DFT results

compound & space group & theory & VB spin splitting [meV] & SOC-induced conduction-band spin splitting [meV] \\
\hline
silicon (Si) & No. 17 & r2SCAN + SOC & 0.00 & 0.00 \\